Simulation summary

A surface O atom (bonded to 3 Hf; 1.7 Å below the surface's top heavy atom; one of 4 alike) of surface-hydroxylated m-HfO2(001) (7.6 OH_br/nm²) was studied in r²SCAN+rVV10, where its min. O-Hf bond distance equals 2.05 Å and its longest O–Hf bond equals 2.22 Å.